According to r²SCAN+rVV10 shifted to the HSE06 gap, C9H10N4O2S (P-1) has a real part of the refractive index at 589 nm with the electric field 52° off the a axis of 1.65, a principal refractive index at 589 nm (39° from b) of 2.18 and a principal refractive index at 589 nm (54° from b) of 3.69.
According to r2SCAN, Zr3V4Fe2 (P-1) has a volume magnetization μ0M of 0.023 T and a Fermi-level spin polarization of -33 %.
According to r2SCAN, Ca2Pd3Ga (R-3m) has a bulk modulus of 95 GPa.
At the r²SCAN+U level, TlYCu2F8 (I422) shows a formation energy from the elements of -2.74 eV atom⁻¹.
According to r2SCAN, Ca2IrAuN (P4/mmm) has an absorptive part of the interband relative permittivity at 3 eV of 8.6 and an absorptive part of the interband relative permittivity at 5 eV of 3.9.
According to r2SCAN, RhPt3Cu2 (P4/mmm) has an optical reflectivity R at 450 nm of 64 %, an optical reflectivity R at 550 nm of 67 %, an optical reflectivity R at 633 nm of 71 % and an optical reflectivity R at 650 nm of 71 %.
According to r2SCAN, PdTiF6 (R-3) has a dE_g/dP of -20.6 meV/GPa, a calculated hydrostatic deformation potential of the gap (dE_g/dlnV) of 0.38 eV, a calculated logarithmic volume derivative of the minimum direct bandgap of 0.46 eV, a normalized volume derivative of the magnetic moment, (V/M)(dM/dV) of -0.01 and a bulk modulus (K) of 18.5 GPa.
At the r²SCAN+rVV10 shifted to the HSE06 gap level, TlHg2InCl4 (P1) shows a refractive index in the long-wavelength limit of 2.28, an optical dielectric constant of 5.19, an optical constant n at 589 nm of 2.66, a long-wavelength Δn of 0.231, a birefringence value (Δn) at λ = 589 nm of 0.573 and a direct absorption edge (α = 1 μm⁻¹) of 2.07 eV.